{"formula": "4H-SiC (P63mc) with Cd on 6.25% of the Si sites (3.0×10²¹ cm⁻³)", "case": "periodic array of neutral dopants, site beside 4 C (hexagonal), at the undoped r2SCAN lattice, a competing form, moved to the site beside 4 C (quasi-cubic), site symmetry 3m", "xc": "r2SCAN meta-GGA", "remark": "not checked against measurements", "energy relative to the preferred form with site symmetry 3m [eV]": 0.07, "mean nearest-neighbor distance of Cd [Å]": 2.137, "shortest nearest-neighbor distance of Cd [Å]": 2.096, "longest nearest-neighbor distance of Cd [Å]": 2.151, "displacement of Cd from the lattice site [Å]": 0.07, "magnetic moment per dopant [μB]": 0.66}